Task: estimate the ωB97M-V//ωB97X-D3(BJ) result for the CS⁺ + O + 2e⁻ channel in electron ionization of gaseous COS (remark: not checked against measurements).
Answer: thermochemical threshold energy at 0 K 18.44 eV

Task: estimate the r2SCAN-D4//ωB97X-D3(BJ) result for the gas-phase dissociative electron attachment e⁻ + Te(NHMe)2 → Te(NHMe) + NHMe⁻ (remark: not checked against measurements).
Answer: thermochemical threshold energy at 0 K 1.54 eV

Q: What does ωB97M-V//ωB97X-D3(BJ) give for the gas-phase dissociative ionization e⁻ + Ta(OMe)5 → Ta(OMe)4 + OCH3⁺ (rearranged) + 2 e⁻ (remark: not checked against measurements)?
A: The thermochemical threshold energy at 0 K is 11.56 eV.

Task: estimate the ωB97M-V//ωB97X-D3(BJ) result for the capture of a free electron by vapor-phase Rh(CO)(NH3) with dissociation to Rh(CO)⁻ + NH3 (remark: not checked against measurements; unsure, as CCSD(T) disagrees).
Answer: thermochemical threshold energy at 0 K 0.40 eV